{"formula": "amorphous In-Ga-Zn-O (In:Ga:Zn = 2:1:3)", "case": "In atom (bonded to 4 O; 3.44 Å from the defect) at interstitial H (charge -1; as H on metal; nearest metals Zn at 1.9 Å, In at 1.9 Å, Zn at 2.1 Å, Zn at 2.2 Å and In at 3.4 Å)", "xc": "LAK on r²SCAN geometries", "remark": "such values missed their lab check, which had only other elements; a learned potential made the glass; usually not the lowest form at this charge; includes a lasting rearrangement of the glass", "quadrupole coupling C_Q of ¹¹⁵In [MHz]": -281}
{"formula": "amorphous In-Zn mixed oxide with a molar In-to-Zn ratio of 2:1", "case": "In atom (bonded to 5 O and 1 H; to 6 O without the defect; 2.08 Å from the defect) at an O vacancy holding one H (charge +1; as H on metal; the missing O was bonded to 3 In and 1 Zn; nearest metals In at 2.0 Å, Zn at 2.2 Å, In at 2.2 Å, In at 2.7 Å and Zn at 3.3 Å)", "xc": "HSE06 on r²SCAN geometries", "remark": "such values missed their lab check, which had only other elements; a learned potential made the glass", "quadrupole coupling C_Q of ¹¹⁵In [MHz]": 159}
{"formula": "amorphous In-Ga-Zn-O (In:Ga:Zn = 3:1:2)", "case": "In atom (bonded to 6 O; to 7 O without the defect; 3.69 Å from the defect) at interstitial H (charge -1; as a hydroxyl; nearest metals Zn at 2.6 Å, In at 2.8 Å, Ga at 2.8 Å, In at 2.8 Å and Zn at 2.9 Å)", "xc": "r²SCAN", "remark": "such values missed their lab check, which had only other elements; a learned potential made the glass; it may ionize in a larger cell; metals trap two of the electrons, and in HSE06 such forms are almost never as stable as charge +1", "quadrupole coupling C_Q of ¹¹⁵In [MHz]": -139, "field-gradient asymmetry η": 0.84}
{"formula": "amorphous In-Zn mixed oxide with a molar In-to-Zn ratio of 1:3", "case": "In atom (bonded to 6 O; 3.68 Å from the defect) at interstitial H (charge -1; as a hydroxyl; nearest metals Zn at 2.5 Å, In at 2.5 Å, Zn at 2.6 Å, In at 2.7 Å and Zn at 2.7 Å)", "xc": "r²SCAN", "remark": "such values missed their lab check, which had only other elements; a learned potential made the glass; it may ionize in a larger cell; metals trap two of the electrons, and in HSE06 such forms are almost never as stable as charge +1", "quadrupole coupling C_Q of ¹¹⁵In [MHz]": 132, "field-gradient asymmetry η": 0.54}
{"formula": "amorphous In-Ga-Zn-O (In:Ga:Zn = 10:1:1)", "case": "In atom (bonded to 6 O; 3.38 Å from the defect) at interstitial H (charge -1; as a hydroxyl; nearest metals In at 2.4 Å, In at 2.7 Å, In at 2.8 Å, Ga at 2.9 Å and In at 3.4 Å)", "xc": "HSE06 on r²SCAN geometries", "remark": "such values missed their lab check, which had only other elements; a learned potential made the glass; the structure isn't a minimum in HSE06; it may ionize in a larger cell; metals trap two of the electrons, and in HSE06 such forms are almost never as stable as charge +1; includes a lasting rearrangement of the glass", "quadrupole coupling C_Q of ¹¹⁵In [MHz]": -320}
{"formula": "amorphous In-Zn mixed oxide with a molar In-to-Zn ratio of 5:1", "case": "In atom (bonded to 6 O at 2.09 to 2.50 Å), defect-free, quenched sample 6", "xc": "HSE06 on r²SCAN geometries", "remark": "such values missed their lab check, which had only other elements; a learned potential made the glass", "quadrupole coupling C_Q of ¹¹⁵In [MHz]": -256}
{"formula": "amorphous In-Zn mixed oxide with a molar In-to-Zn ratio of 1:5", "case": "In atom (bonded to 4 O at 1.98 to 2.14 Å), defect-free, quenched sample 5", "xc": "r²SCAN", "remark": "such values missed their lab check, which had only other elements; a learned potential made the glass; the sign means little, as η is near 1", "quadrupole coupling C_Q of ¹¹⁵In [MHz]": -291, "field-gradient asymmetry η": 0.91}
{"formula": "amorphous In-Ga mixed oxide with a molar In-to-Ga ratio of 1:1", "case": "In atom (bonded to 5 O; 3.79 Å from the defect) at an O vacancy holding one H (charge +1; as H on metal; the missing O was bonded to 1 In and 2 Ga; nearest metals Ga at 1.9 Å, Ga at 1.9 Å, In at 2.4 Å, In at 3.4 Å and Ga at 3.5 Å)", "xc": "LAK on r²SCAN geometries", "remark": "such values missed their lab check, which had only other elements; a learned potential made the glass", "quadrupole coupling C_Q of ¹¹⁵In [MHz]": 101}
{"formula": "amorphous In-Ga oxide (In:Ga = 1:2)", "case": "In atom (bonded to 5 O at 2.07 to 2.28 Å), defect-free, quenched sample 3", "xc": "r²SCAN", "remark": "such values missed their lab check, which had only other elements; a learned potential made the glass", "quadrupole coupling C_Q of ¹¹⁵In [MHz]": 329, "field-gradient asymmetry η": 0.42}
{"formula": "amorphous In-Ga-Zn-O (In:Ga:Zn = 3:2:1)", "case": "In atom (bonded to 6 O; 3.95 Å from the defect) at an O vacancy holding two H (charge 0; as two H on metals; the missing O was bonded to 1 In and 2 Ga; nearest metals Ga at 2.1 Å, In at 2.1 Å, Ga at 2.4 Å, Ga at 3.2 Å and In at 3.7 Å)", "xc": "LAK on r²SCAN geometries", "remark": "such values missed their lab check, which had only other elements; a learned potential made the glass", "quadrupole coupling C_Q of ¹¹⁵In [MHz]": 122}
{"formula": "amorphous In-Ga-Zn-O (In:Ga:Zn = 2:3:1)", "case": "In atom (with a share of the trapped electrons; neighbours O at 2.16, 2.16, 2.26 and 2.54 Å; nearest metal Ga at 2.67 Å; 1.78 Å from the defect) at an O vacancy holding one H (charge -1; as H on metal; the missing O was bonded to 1 In and 2 Ga; nearest metals In at 1.8 Å, Ga at 1.8 Å, Ga at 2.4 Å, Zn at 2.8 Å and In at 2.9 Å)", "xc": "r²SCAN", "remark": "such values missed their lab check, which had only other elements; a learned potential made the glass; metals trap two of the electrons, and in HSE06 such forms are almost never as stable as charge +1", "quadrupole coupling C_Q of ¹¹⁵In [MHz]": -392, "field-gradient asymmetry η": 0.36}
{"formula": "a-InGaZnO₄ (cooling rate 270 K/ps)", "case": "In atom (bonded to 6 O; 2.98 Å from the defect) at interstitial H (charge +1; as a hydroxyl; nearest metals Zn at 2.3 Å, Zn at 2.5 Å, Ga at 2.7 Å, Ga at 3.0 Å and In at 3.0 Å)", "xc": "r²SCAN", "remark": "such values missed their lab check, which had only other elements; a learned potential made the glass", "quadrupole coupling C_Q of ¹¹⁵In [MHz]": -175, "field-gradient asymmetry η": 0.32}
{"formula": "amorphous In-Ga oxide (In:Ga = 3:1)", "case": "In atom (bonded to 5 O; 3.64 Å from the defect) at interstitial H (charge +1; as a hydroxyl; nearest metals Ga at 2.2 Å, In at 2.6 Å, In at 2.6 Å, In at 2.7 Å and In at 2.7 Å)", "xc": "LAK on r²SCAN geometries", "remark": "such values missed their lab check, which had only other elements; a learned potential made the glass", "quadrupole coupling C_Q of ¹¹⁵In [MHz]": 137}
{"formula": "amorphous In-Ga-Zn-O (In:Ga:Zn = 4:1:1)", "case": "In atom (bonded to 6 O; 3.95 Å from the defect) at interstitial H (charge +1; as a hydroxyl; nearest metals Zn at 2.5 Å, In at 2.6 Å, In at 2.6 Å, In at 3.3 Å and Zn at 3.4 Å)", "xc": "HSE06 on r²SCAN geometries", "remark": "such values missed their lab check, which had only other elements; a learned potential made the glass; the sign means little, as η is near 1", "quadrupole coupling C_Q of ¹¹⁵In [MHz]": -158}
{"formula": "amorphous In2O3", "case": "In atom (bonded to 5 O at 2.07 to 2.24 Å), defect-free, quenched sample 5", "xc": "HSE06 on r²SCAN geometries", "remark": "such values missed their lab check, which had only other elements; a learned potential made the glass", "quadrupole coupling C_Q of ¹¹⁵In [MHz]": -235}
{"formula": "amorphous In-Ga mixed oxide with a molar In-to-Ga ratio of 2:1", "case": "In atom (with a share of the trapped electrons; neighbours O at 2.14, 2.24 and 2.30 Å; H at 2.10 Å; nearest metal Ga at 2.62 Å; 1.52 Å from the defect) at an O vacancy holding one H (charge -1; as H on metal; the missing O was bonded to 1 In and 2 Ga; nearest metals In at 1.5 Å, Ga at 2.1 Å, Ga at 2.1 Å, In at 3.2 Å and Ga at 3.4 Å)", "xc": "r²SCAN", "remark": "such values missed their lab check, which had only other elements; a learned potential made the glass; the structure isn't a minimum in HSE06; it may ionize in a larger cell; metals trap two of the electrons, and in HSE06 such forms are almost never as stable as charge +1", "quadrupole coupling C_Q of ¹¹⁵In [MHz]": -339, "field-gradient asymmetry η": 0.41}
{"formula": "amorphous In-Ga-Zn-O (In:Ga:Zn = 5:1:6)", "case": "In atom (bonded to 5 O; to 6 O without the defect; 3.06 Å from the defect) at interstitial H (charge -1; as H on metal; nearest metals In at 1.9 Å, In at 2.1 Å, Zn at 2.7 Å, Zn at 2.9 Å and In at 3.1 Å)", "xc": "HSE06 on r²SCAN geometries", "remark": "such values missed their lab check, which had only other elements; a learned potential made the glass; usually not the lowest form at this charge", "quadrupole coupling C_Q of ¹¹⁵In [MHz]": 224}
{"formula": "amorphous In-Ga-Zn-O (In:Ga:Zn = 2:1:1)", "case": "In atom (bonded to 5 O; 3.31 Å from the defect) at an O vacancy with one H 2.3 Å away (charge -1; as H on metal; the missing O was bonded to 1 In, 1 Ga and 1 Zn; the metals nearest to the vacant site are Ga at 1.6 Å, In at 1.8 Å, Zn at 2.6 Å, Zn at 2.9 Å and Ga at 3.4 Å)", "xc": "r²SCAN", "remark": "such values missed their lab check, which had only other elements; a learned potential made the glass; metals trap two of the electrons, and in HSE06 such forms are almost never as stable as charge +1", "quadrupole coupling C_Q of ¹¹⁵In [MHz]": 279, "field-gradient asymmetry η": 0.79}
{"formula": "amorphous In-Ga-Zn-O (In:Ga:Zn = 1:4:1)", "case": "In atom (with a share of the trapped electrons; neighbours O at 2.21, 2.22, 2.24 and 2.29 Å; nearest metal Ga at 2.71 Å; 1.19 Å from the defect) at an O vacancy (charge 0; the missing O was bonded to 1 In and 2 Ga; nearest metals In at 1.2 Å, Ga at 1.6 Å, Ga at 3.2 Å, Ga at 3.3 Å and Ga at 3.4 Å)", "xc": "HSE06 on r²SCAN geometries", "remark": "such values missed their lab check, which had only other elements; a learned potential made the glass; includes a lasting rearrangement of the glass; the sign means little, as η is near 1", "quadrupole coupling C_Q of ¹¹⁵In [MHz]": -316, "field-gradient asymmetry η": 0.87}
{"formula": "amorphous In-Ga-Zn-O (In:Ga:Zn = 1:2:1)", "case": "In atom (bonded to 5 O; 3.64 Å from the defect) at an O vacancy holding one H (charge +1; as H on metal; the missing O was bonded to 2 Ga and 1 Zn; nearest metals Ga at 1.6 Å, Zn at 2.6 Å, Ga at 2.7 Å, Ga at 2.9 Å and Ga at 3.1 Å)", "xc": "LAK on r²SCAN geometries", "remark": "such values missed their lab check, which had only other elements; a learned potential made the glass", "quadrupole coupling C_Q of ¹¹⁵In [MHz]": -109}
{"formula": "amorphous In-Ga-Zn-O (In:Ga:Zn = 3:1:1)", "case": "In atom (with a share of the trapped electrons; neighbours O at 2.08, 2.14 and 2.17 Å; nearest metal In at 2.93 Å; 5.39 Å from the defect) at interstitial H (charge -1; as a hydroxyl; nearest metals Ga at 2.5 Å, In at 2.6 Å, In at 2.6 Å, Ga at 2.6 Å and In at 3.1 Å)", "xc": "LAK on r²SCAN geometries", "remark": "such values missed their lab check, which had only other elements; a learned potential made the glass; metals trap two of the electrons, and in HSE06 such forms are almost never as stable as charge +1", "quadrupole coupling C_Q of ¹¹⁵In [MHz]": -266, "field-gradient asymmetry η": 0.46}
{"formula": "amorphous In-Ga-Zn-O (In:Ga:Zn = 1:3:2)", "case": "In atom (bonded to 6 O; 3.85 Å from the defect) at an O vacancy (charge 0; the missing O was bonded to 2 Ga and 2 Zn; nearest metals Zn at 1.5 Å, Ga at 1.5 Å, Zn at 2.3 Å, Ga at 2.3 Å and Ga at 3.5 Å)", "xc": "LAK on r²SCAN geometries", "remark": "such values missed their lab check, which had only other elements; a learned potential made the glass", "quadrupole coupling C_Q of ¹¹⁵In [MHz]": 175}
{"formula": "amorphous In-Ga-Zn-O (In:Ga:Zn = 2:1:2)", "case": "In atom (bonded to 6 O; 2.77 Å from the defect) at interstitial H (charge +1; as a hydroxyl; nearest metals Zn at 2.4 Å, In at 2.7 Å, In at 2.7 Å, In at 2.8 Å and Zn at 2.9 Å)", "xc": "LAK on r²SCAN geometries", "remark": "such values missed their lab check, which had only other elements; a learned potential made the glass", "quadrupole coupling C_Q of ¹¹⁵In [MHz]": -322}
{"formula": "amorphous In-Ga-Zn-O (In:Ga:Zn = 5:1:3)", "case": "In atom (bonded to 6 O at 2.11 to 2.27 Å), defect-free, quenched sample 6", "xc": "HSE06 on r²SCAN geometries", "remark": "such values missed their lab check, which had only other elements; a learned potential made the glass", "quadrupole coupling C_Q of ¹¹⁵In [MHz]": -179}
{"formula": "amorphous In-Ga-Zn oxide (In:Ga:Zn = 1:3:6)", "case": "In atom (bonded to 4 O; 3.02 Å from the defect) at an O vacancy holding two H (charge +2; as one H on metal and a hydroxyl; the missing O was bonded to 4 Zn; nearest metals Zn at 1.8 Å, Zn at 2.1 Å, Zn at 2.7 Å, Zn at 2.9 Å and Ga at 3.5 Å)", "xc": "LAK on r²SCAN geometries", "remark": "such values missed their lab check, which had only other elements; a learned potential made the glass; the sign means little, as η is near 1", "quadrupole coupling C_Q of ¹¹⁵In [MHz]": -298}
{"formula": "amorphous In-Zn oxide (In:Zn = 1:2)", "case": "In atom (bonded to 4 O; to 5 O without the defect; 2.70 Å from the defect) at an O vacancy (charge 0; the missing O was bonded to 2 In and 2 Zn; nearest metals In at 1.8 Å, Zn at 1.8 Å, Zn at 2.5 Å, In at 2.7 Å and Zn at 3.1 Å)", "xc": "LAK on r²SCAN geometries", "remark": "such values missed their lab check, which had only other elements; a learned potential made the glass", "quadrupole coupling C_Q of ¹¹⁵In [MHz]": -101}